Task: estimate the rev-vdW-DF2//r2SCAN+rVV10 result for the reaction Ga(dmae)* + Cl* + Hdmae(g) → Ga(dmae)2* + HCl(g) (dmae = 2-dimethylaminoethoxide) at a top Ga atom (originally bonded to 3 N and 2 Cl) on Cl-covered GaN(0001) having three Cl atoms for each four uppermost Ga (1.05 nm² cell) (remark: not checked against measurements; a state may be metastable; crowded by its periodic images; the polar slab has an unscreened field).
Answer: ΔE_uptake of the ligand 0.45 eV

Q: What does RPBE//r2SCAN+rVV10 give for the reaction Zr* + F* + Hdmae(g) → Zr(dmae)* + HF(g) (dmae = 2-dimethylaminoethoxide) at a top Zr atom (originally bonded to 6 F; already out on the surface, 6.4 Å from its lattice site) on fluorinated monoclinic ZrO2(-111) surface at a F coverage of 18.0 nm⁻² (in a rebuilt form of the surface, 1.33 nm² cell) (remark: not checked against measurements; the surface has many rebuilt forms, and lower ones may exist; the surface is metastable, as it has a lower form)?
A: The ΔE_uptake of the ligand is 0.91 eV.

Task: estimate the HSE06-D3(BJ)//r2SCAN+rVV10 result for the reaction Cu* + Cl* + HNMe2(g) → Cu(NMe2)* + HCl(g) at a top Cu atom (originally bonded to 4 Cl) on CuCl2(001) (1.67 nm² cell) (remark: not checked against measurements; a lower magnetic state may exist).
Answer: ΔE_uptake of the ligand 1.01 eV

Q: What does RPBE//r2SCAN+rVV10 give for the reaction LaCl3* + CO(g) → LaCl3(CO)* at a top La atom (originally bonded to 6 O) on bare (0001) surface of hexagonal La2O3 (1.20 nm² cell) (remark: not checked against measurements; a state may be metastable)?
A: The ΔE_uptake of the ligand is 0.27 eV.

Q: What does ωB97M-V//r2SCAN+rVV10 give for the reaction La(THF)* + THF(g) → La(THF)2* at a top La atom (originally bonded to 8 Cl) on LaCl3(10-10) (1.96 nm² cell) (remark: not checked against measurements; a state may be metastable)?
A: The ΔE_uptake of the ligand is -0.62 eV.

Q: What does RPBE//r2SCAN+rVV10 give for the reaction W* + CO(g) → W(CO)* at the added W atom (originally bonded to 4 W) on adatom on W(110) (1.77 nm² cell) (remark: not checked against measurements; a state may be metastable)?
A: The ΔE_uptake of the ligand is -1.57 eV.

Q: What does r2SCAN+rVV10 give for the reaction Hf(C2H5)3* + F* + C2H6(g) → Hf(C2H5)4* + HF(g) at a top Hf atom (originally bonded to 6 F) on amorphous HfOF2 (1.39 nm² cell) (remark: not checked against measurements; one site of one small amorphous model)?
A: The ΔE_uptake of the ligand is 3.06 eV.

Q: What does RPBE//r2SCAN+rVV10 give for the reaction Sn(HCOO)3* + F* + HCOOH(g) → Sn(HCOO)4* + HF(g) at a top Sn atom (originally bonded to 6 F) on SnF4(001) (1.65 nm² cell) (remark: not checked against measurements; a state may be metastable)?
A: The ΔE_uptake of the ligand is 0.08 eV.